First-principles data

| Formula | Case | Method | Remark | Stable charge across the gap of amorphous InGaZnO4 [e] |
|---|---|---|---|---|
| substitutional Si on an Ga site near the amorphous SiO2/amorphous InGaZnO4 interface | a-InGaZnO4 side, 0.7 Å from interface 2, site with 4 O nearest neighbors | HSE06 | one site in one model; shallow levels aren't counted | 1 |